Calculated properties

crystal, space group, system, theory, remark, result
Ta2N, No. 164, "freestanding [10-10]-oriented nanowire, 0.82 nm in diameter,, 21 atoms/cell, cell formula Ta14N7, 300 K, I ∥ wire axis", RPBE on rescaled r2SCAN geometries, not checked against measurements; another spin state competes, ballistic-limit conductance (chemical potential shift Δμ = -0.2 eV) 0.940 G₀; ballistic-limit conductance (chemical potential shift Δμ = -0.1 eV) 1.69 G₀; ballistic-limit conductance (chemical potential shift Δμ = +0.1 eV) 2.14 G₀; ballistic-limit conductance (chemical potential shift Δμ = +0.2 eV) 1.72 G₀
Ti, No. 194, "freestanding [10-10]-oriented nanowire, 0.59 nm in diameter,, 8-atom repeat unit, axial transport at 300 K", RPBE on rescaled r2SCAN geometries, not checked against measurements; partly reconstructed from the ideal cut, Sharvin conductance 1.13 G₀; ballistic Landauer conductance per cross-sectional area G/A 0.316 ×10¹⁵ S/m²; (G_bal/A)/(G_bal/A)_bulk 0.526; ratio of electrical conductivity to that of the bulk for a common constant relaxation time 0.292; percentage of ballistic conductance carried by majority-spin electrons 56 %
Pt2Al3, No. 164, "freestanding [10-10]-oriented nanowire, 0.44 nm in diameter,, 7 atoms/cell, cell formula Al4Pt3, 300 K, I ∥ wire axis", DFT (r2SCAN), not checked against measurements; partly reconstructed from the ideal cut, ballistic-limit conductance (chemical potential shift Δμ = -0.2 eV) 0.996 G₀; ballistic-limit conductance (chemical potential shift Δμ = -0.1 eV) 0.890 G₀; ballistic-limit conductance (chemical potential shift Δμ = +0.1 eV) 0.731 G₀; ballistic-limit conductance (chemical potential shift Δμ = +0.2 eV) 0.995 G₀
HfSi2, No. 63, "freestanding [001]-oriented nanowire, 0.82 nm in diameter,, 12 atoms/cell, cell formula Hf4Si8, 300 K, I ∥ wire axis", PBEsol + non-self-consistent spin-orbit coupling on rescaled r2SCAN geometries, not checked against measurements; functionals differ widely on its moments, Sharvin conductance 3.48 G₀; ballistic Landauer conductance per cross-sectional area G/A 0.511 ×10¹⁵ S/m²; (G_bal/A)/(G_bal/A)_bulk 1.23; ratio of electrical conductivity to that of the bulk for a common constant relaxation time 0.556
Al3Hf, No. 139, "freestanding [100]-oriented nanowire, 1.49 nm in diameter,, Al3Ti-type (D022), 40 atoms per axial period, composition Al30Hf10, 300 K, transport along the wire", DFT (r2SCAN), "not checked against measurements; partly reconstructed from the ideal cut; magnetic here, unlike the bulk, perhaps spuriously; functionals differ widely on its moments", ballistic-limit conductance (chemical potential shift Δμ = -0.2 eV) 6.79 G₀; ballistic-limit conductance (chemical potential shift Δμ = -0.1 eV) 5.82 G₀; ballistic-limit conductance (chemical potential shift Δμ = +0.1 eV) 6.31 G₀; ballistic-limit conductance (chemical potential shift Δμ = +0.2 eV) 6.36 G₀
Pd2Si, No. 189, "freestanding [2-1-10]-oriented nanowire, 0.87 nm in diameter,, 27 atoms/cell, cell formula Pd18Si9, 300 K, I ∥ wire axis", PBEsol on rescaled r2SCAN geometries, not checked against measurements; partly reconstructed from the ideal cut; very sensitive to the Fermi level, ballistic-limit conductance (chemical potential shift Δμ = -0.2 eV) 2.30 G₀; ballistic-limit conductance (chemical potential shift Δμ = -0.1 eV) 1.55 G₀; ballistic-limit conductance (chemical potential shift Δμ = +0.1 eV) 5.60 G₀; ballistic-limit conductance (chemical potential shift Δμ = +0.2 eV) 3.39 G₀
AuAl2, No. 225, "freestanding [110]-oriented nanowire, 1.07 nm in diameter,, 21 atoms/cell, cell formula Al14Au7, 300 K, I ∥ wire axis", PBEsol on rescaled r2SCAN geometries, not checked against measurements; partly reconstructed from the ideal cut, ballistic-limit conductance (chemical potential shift Δμ = -0.2 eV) 7.42 G₀; ballistic-limit conductance (chemical potential shift Δμ = -0.1 eV) 7.20 G₀; ballistic-limit conductance (chemical potential shift Δμ = +0.1 eV) 7.19 G₀; ballistic-limit conductance (chemical potential shift Δμ = +0.2 eV) 7.65 G₀
Os2Al3, I4/mmm, "free-standing 1.18 nm diameter [110] nanowire, 35 atoms per repeat, as Al21Os14, 300 K, current along the wire", DFT (r2SCAN), "not checked against measurements; partly reconstructed from the ideal cut; magnetic here, unlike the bulk, perhaps spuriously; its moments gain little, and may vanish with more k-points", ballistic-limit conductance (chemical potential shift Δμ = -0.2 eV) 5.67 G₀; ballistic-limit conductance (chemical potential shift Δμ = -0.1 eV) 4.67 G₀; ballistic-limit conductance (chemical potential shift Δμ = +0.1 eV) 4.36 G₀; ballistic-limit conductance (chemical potential shift Δμ = +0.2 eV) 5.37 G₀
ZrSi2, Cmcm, "free-standing 1.32 nm diameter [100] nanowire, 30 atoms per repeat, as Zr10Si20, 300 K, current along the wire", PBEsol + non-self-consistent spin-orbit coupling on rescaled r2SCAN geometries, not checked against measurements; partly reconstructed from the ideal cut, ballistic-limit conductance (chemical potential shift Δμ = -0.2 eV) 4.85 G₀; ballistic-limit conductance (chemical potential shift Δμ = -0.1 eV) 3.36 G₀; ballistic-limit conductance (chemical potential shift Δμ = +0.1 eV) 4.91 G₀; ballistic-limit conductance (chemical potential shift Δμ = +0.2 eV) 5.74 G₀
IrSi, Pnma, "free-standing 0.86 nm diameter [001] nanowire, 26 atoms per repeat, as Ir13Si13, 300 K, current along the wire", PBEsol on rescaled r2SCAN geometries, not checked against measurements, Sharvin conductance 2.06 G₀; ballistic Landauer conductance per cross-sectional area G/A 0.274 ×10¹⁵ S/m²; (G_bal/A)/(G_bal/A)_bulk 0.830; ratio of electrical conductivity to that of the bulk for a common constant relaxation time 0.577
NiAl, Pm-3m, "free-standing 1.92 nm diameter [111] nanowire, 122 atoms per repeat, as Al61Ni61, 300 K, current along the wire", RPBE on rescaled r2SCAN geometries, not checked against measurements, ballistic-limit conductance (chemical potential shift Δμ = -0.2 eV) 27.1 G₀; ballistic-limit conductance (chemical potential shift Δμ = -0.1 eV) 24.6 G₀; ballistic-limit conductance (chemical potential shift Δμ = +0.1 eV) 31.1 G₀; ballistic-limit conductance (chemical potential shift Δμ = +0.2 eV) 30.4 G₀
TaN, No. 225, "freestanding [110]-oriented nanowire, 0.59 nm in diameter,, 8 atoms/cell, cell formula Ta4N4, 300 K, I ∥ wire axis", RPBE on rescaled r2SCAN geometries, not checked against measurements, ballistic-limit conductance (chemical potential shift Δμ = -0.2 eV) 3.16 G₀; ballistic-limit conductance (chemical potential shift Δμ = -0.1 eV) 2.08 G₀; ballistic-limit conductance (chemical potential shift Δμ = +0.1 eV) 2.00 G₀; ballistic-limit conductance (chemical potential shift Δμ = +0.2 eV) 2.02 G₀
Al3Ir, No. 194, "freestanding [2-1-10]-oriented nanowire, 0.6 nm in diameter,, 8 atoms/cell, cell formula Al6Ir2, 300 K, I ∥ wire axis", PBEsol + non-self-consistent spin-orbit coupling on rescaled r2SCAN geometries, not checked against measurements, Sharvin conductance 3.00 G₀; ballistic Landauer conductance per cross-sectional area G/A 0.812 ×10¹⁵ S/m²; (G_bal/A)/(G_bal/A)_bulk 3.04; ratio of electrical conductivity to that of the bulk for a common constant relaxation time 4.02